Calculated properties

Ge(100)-(2×1), with one H on each dimer atom, Xe atom (no bond to the surface) of reacted XeF2 (split into Xe (with no bond to the surface) and 2 × F (on Ge)), coverage 0.78 per nm² | r2SCAN ΔSCF on r2SCAN+rVV10 geometries (remark: its lab check passed, but had no case like this; other products may be lower) | core-level Xe 3d5/2 binding energy (from the vacuum level of the adsorbate-free surface, calibrated to one measured line): 675.04 eV